Simulation summary

TaCd7Sn8Sb8As8 [No. 1]
functional: r2SCAN+rVV10
shear modulus: 19 GPa
Young's modulus: 51 GPa

Y2PdIn [No. 225]
functional: r2SCAN
shear modulus: 17 GPa
Young's modulus: 46 GPa

Ti4SiN2 [No. 194], (10-10) facet
functional: r2SCAN
surface energy: 1.86 J/m2

Ca18Ga17SbSe18S27 [No. 156]
functional: vdW-DF-cx
volume: 24.2 Å³/atom